Simulation summary

Within HISS, Ir2Co3PtAl2 (space group Pmmm) (+0.5% biaxial strain in the (001) plane) is found to have a net magnetization of 0.88 Bohr magnetons per atom.

Within HSE12s, HfNbCrN3 (space group C2/c) is found to have a net magnetization of 0.53 Bohr magnetons per atom.

Ti3Co13 (space group P-6m2) (under 16 GPa) was studied in PBEsol, where its net magnetization equals 0.78 Bohr magnetons per atom.

Mn2Fe3Co5 (space group P4/mmm) (under 12 GPa) was studied in PBEsol, where its net magnetization equals 0.67 Bohr magnetons per atom.